| Crystal | Functional | Remark | Shortest O–Rh bond length between adsorbate and surface [Å] | Longest O–C bond in the adsorbed species [Å] | Intramolecular C–H bond length of the adsorbed species [Å] | Intramolecular O–H bond length of the adsorbed species [Å] |
|---|---|---|---|---|---|---|
| HCOOH on the (111) surface of rhodium | rev-vdW-DF2 | some starts fell apart, so it may be short-lived | 2.15 | 1.31 | 1.10 | 1.02 |